Computed values

formula  space group  method  volume [Å3/atom]
ordered GeSe₀.₅S₀.₅  P2₁/m  rev-vdW-DF2  21.9